Simulation summary

Crystal; Case; Theory; Remark; Reaction energy from the separated reactants to the adsorbed products [eV]; Reaction energy from the separated reactants to the separated products [eV]
clean Cu(111); "reaction [C2F3O2]* + Ru(tmm)(CO)3 → [C2F3O2]Ru(tmm)(CO)2* + CO (Ru(tmm)(CO)3 = tricarbonyl(trimethylenemethane)ruthenium) at a full inhibitor layer of CF3COOH (bound by CF3COOH → C2O2F3* + ½ H2; 6.1 per nm²), less one molecule per cell,, 1.48 nm² cell"; rev-vdW-DF2//r2SCAN+rVV10; not checked against measurements; 2.01; 2.03